Computed values

## Ta3Al (Pm-3n), (100) surface
r2SCAN results
γ_surf: 2.47 J/m²